First-principles data

formula  space group  system  theory  remark  result  expt.
BiSbSe3  -  sheet, -1.2% biaxial strain in its plane  PBE  -  conduction-band effective mass 0.12 m₀  -
Mg3Zn3SSe5  Cm  +2.25% biaxial strain in the (001) plane  PBE  -  V/N 25.3 Å^3/atom  -
Al1 C3 Ti2 W2  P3m1  uniaxially strained by -1% along [0001]  revPBE  -  density of electronic states g(E) within roughly 0.4 eV on either side of the Fermi level 0.288 states/eV per atom  -
Hf1 S1 Se1  P3m1  uniaxially strained by +1.5% along [1-100]  rev-vdW-DF2  -  lowest Γ-point phonon frequency excluding acoustic modes (imaginary reported as negative) 100.0 cm-1  -
rutile (TiO2)  -  +3.6% shear, axes [110] and [001]  PBEsol  -  hole effective mass (harmonic mean over directions) 3.150 m₀; energy relative to the unstrained structure 4.846 meV atom⁻¹; shearing stress 4.275 GPa  unstrained TiO2 (anatase, I41/amd): hole mass 0.8 m_e (298 K)
NbMo2ReS8  -  sheet, +1% biaxial strain in its plane  PBE  doubtful  conduction-band effective mass 1.30 m₀  -
ordered Si0.5Sn0.5  C2/c  (001) plane strained biaxially by +0.5%  GFN1-xTB (tight binding)  without LO-TO splitting  maximum zone-center phonon frequency (no LO-TO splitting) 513 cm-1  -
wurtzite ZnS  -  (10-10) plane strained biaxially by -1%  PET-OMat-S (machine-learned potential)  -  energy relative to the unstrained structure 1.754 meV atom⁻¹; average in-plane stress (tensile positive) -1.366 GPa  -
ordered W0.75Mo0.25S2  P-6m2  (0001) plane strained biaxially by +1.5%  PBE+D3(BJ)  -  V/N 17.8 Å^3/atom  -
As2 Ga3 P1  Cm  ordered Cm structure with 44% unlike-atom pairs  PBEsol  -  a 20.51 Å; b-axis lattice constant 3.950 Å; unit-cell parameter c 6.840 Å; theoretical density 4.957 g/cc; nearest-neighbor distance averaged over all atoms 2.395 Å; β angle of the conventional unit cell 109.4 degrees  -
Ba1 Ca1 O6 Ti2  Fm-3m  with the lattice vectors of BaSrTi2O6  PBEsol  -  theoretical energy band gap 1.69 eV  -
ordered Mg0.5Zn0.5F2  Cmmm  +4.5% shear, axes [010] and [001]  HSE06@PBE  -  theoretical energy band gap 7.27 eV  -
Ba1 O2  Pnma  at p = 1.5 GPa  HSE06@PBE  -  theoretical minimum direct band gap 5.326 eV  -
Ga1 In1 S1 Se1  P-6m2  -  PBEsol+D3(BJ)  doubtful: it includes the strain energy of another functional's geometry  formation energy from the elements -0.55 eV atom⁻¹  -
rock-salt SrS  Fm-3m  at p = 1.5 GPa  TASK  -  hole effective mass (harmonic mean over directions) 0.639 m₀  -
Hf2 N4 Nb1 Zr1  Cmmm  uniaxially strained by -2.4% along [010]  PBE  -  V/N 11.3 Å^3/atom  -